{"compound": "the gas-phase reaction GeCl3(hfac) → GeCl3 + hfac", "system": "hfac: hexafluoroacetylacetonato", "method": "a collision-limit estimate on PBE0-D3(BJ)", "remark": "not checked against measurements", "log10 of the upper-bound first-order rate constant (s⁻¹) in the high-pressure limit at 200 °C": -9.5, "log10 of the upper-bound first-order rate constant (s⁻¹) in the high-pressure limit at 300 °C": -4.2, "log10 of the upper-bound first-order rate constant (s⁻¹) in the high-pressure limit at 400 °C": -0.4}
{"compound": "F-terminated Si(100)-(2×1) (one F per dimer atom)", "system": "Cl atom (bonded to Mo; one of 2 alike) of intact adsorbed MoO2Cl2, adsorption density 0.85 nm⁻²", "method": "HSE06 ΔSCF on r2SCAN+rVV10 geometries", "remark": "not checked against measurements; a bond of the surface opens; less sure, as electrons probably drifted into a level that the hole pulls down", "E_B(Cl 2p3/2) − E_B(Cl 2p3/2, Cl bonded to Mo in MoO2Cl2 gas) [eV]": -1.84}
{"compound": "bare W(110) surface", "system": "reaction Hf(OiPr)4 → C12H27HfO4* + H* (by C-H scission; Hf(OiPr)4 = tetraisopropoxohafnium) at a full inhibitor layer of butanethiol (bound by BuSH → C4H9* + S* + ½ H2; 2.7 per nm²), less one molecule per cell,, at a gas pressure of 10 Pa, in a 1.48 nm² simulation cell", "method": "transition-state theory on r2SCAN+rVV10", "remark": "not checked against measurements; a higher saddle may lie on the way; an unconfirmed saddle; no path to this product was searched; the inhibitors move aside, over an unknown barrier; with estimated vibrations", "log10 of the rate constant of the reverse reaction in s⁻¹ at 250 °C": -0.8}
{"compound": "hexagonal Ru (ruthenium)", "space_group": "P63/mmc", "system": "freestanding 1.17-nm-thick (10-10)-oriented thin film, 10 atomic planes, Ru termination top and bottom with bulk-truncated d_12 = 0.78 Å, ordered O adsorption on the top side, coverage 8.7 atoms/nm², 300 K, I ∥ [1-210], site-projected within atomic spheres", "method": "DFT-r2SCAN", "remark": "magnetic here, unlike the bulk, perhaps spuriously; functionals differ widely on its moments", "G_layer/G_total (ballistic, layer 6 from the top) [%]": 8.4, "G_layer/G_total (ballistic, layer 7 from the top) [%]": 7.7, "G_layer/G_total (ballistic, layer 8 from the top) [%]": 9.6, "G_layer/G_total (ballistic, layer 9 from the top) [%]": 10.1, "G_layer/G_total (ballistic, layer 10 from the top) [%]": 11.4}
{"compound": "amorphous Ga-Zn-O with Ga:Zn = 1:2", "system": "Zn atom (bonded to 4 O; 3.33 Å from the defect) at an O vacancy holding two H (charge +2; as one H on metal and a hydroxyl; the missing O was bonded to 1 Ga and 3 Zn; nearest metals Ga at 1.9 Å, Zn at 1.9 Å, Zn at 2.1 Å, Zn at 2.8 Å and Zn at 3.3 Å)", "method": "HSE06 on r2SCAN geometries", "remark": "such values missed their lab check; a learned potential made the glass; the sign means little, as η is near 1", "⁶⁷Zn quadrupole coupling C_Q (eQV_zz/h) [MHz]": 17.7}
{"compound": "the gas-phase ion-pair formation e⁻ + Fe(CO)4 → Fe(CO)3⁻ + CO⁺ + e⁻", "method": "CCSD(T)//ωB97X-D3(BJ)", "remark": "not checked against measurements; a ground state's spin is unsure; spin-contaminated", "0 K thermochemical limit for the reaction [eV]": 13.85}
{"compound": "amorphous Si4O5N2", "system": "one Kr atom, at one cell's bottleneck, in a ring of 7 Si, 3 N and 4 O atoms, centred 2.1 Å from the nearest atom of the undisturbed glass, closest contact Kr to O 2.56 Å", "method": "r2SCAN+rVV10", "remark": "not checked against measurements; a learned potential made the glass", "E_TS − E_gas for permeation (TS: highest point of the easiest path through the glass, gas: free-gas reference state) [eV]": 3.49, "diffusion barrier (highest point on the lowest-barrier path through the glass, relative to the lowest-energy site) [eV]": 3.36, "ΔE_ZPE for the barrier to permeation [eV]": 0.02}
{"compound": "dissociative electron attachment to gas-phase SiH2I yielding SiHI⁻ + H", "method": "ωB97M-V//ωB97X-D3(BJ)", "remark": "not checked against measurements", "0 K thermochemical limit for the reaction [eV]": 0.99}